Calculated properties

DFT-LDA run on gamma′-AlCo3 finished: formation energy = -0.2 eV/atom
DFT (PBE) run on niobium carbide (NbC) in #194 finished: formation energy = -0.5 eV/atom [measured: NbC (fcc, Fm-3m): formation enthalpy = -139.8 kJ/mol (298 K)]
DFT (r2SCAN) run on Si4TaTi in #38 (remark: doubtful: it includes the strain energy of another functional's geometry) finished: formation energy = -0.4 eV/atom
DFT-LDA run on NiPtSi2 in #31 (remark: doubtful: it includes the strain energy of another functional's geometry) finished: formation energy = -0.6 eV/atom
RPBE run on CSi3 in P3m1 (remark: doubtful: it includes the strain energy of another functional's geometry) finished: formation energy = 0.3 eV/atom
DFT (PBEsol) run on ordered WS1.5Se0.5 in #8 (remark: doubtful: it includes the strain energy of another functional's geometry) finished: formation energy = -0.8 eV/atom
DFT (PBEsol) run on Mg2PdZn in #123 finished: formation energy = -0.4 eV/atom
r²SCAN+D3(BJ) run on cubic cesium lead chloride in #221 (remark: doubtful: it includes the strain energy of another functional's geometry) finished: formation energy = -1.8 eV/atom
DFT (PBE) run on Li2Na2Nb3O12Ta in #146 (remark: doubtful: it includes the strain energy of another functional's geometry) finished: formation energy = -2.6 eV/atom
DFT (PBEsol) run on HfIr2O8W in #47 finished: formation energy = -1.8 eV/atom
PET-OMat-S (machine-learned potential) run on Ga4In8NPSb10 in #156 finished: formation energy = 0.0 eV/atom
DFT (PBE) run on CGe2Si5 in #82 finished: formation energy = 0.1 eV/atom